Formula, Space group, System, Theory, Absorption coefficient at 209 nm on HSE06's bands [per μm], Electronic permittivity by independent particles on HSE06's bands, Abbe number on HSE06's bands
FePO4, Cmcm, wavelength: 209, HSE06 with independent particles, 30.40, 3.45, 18.0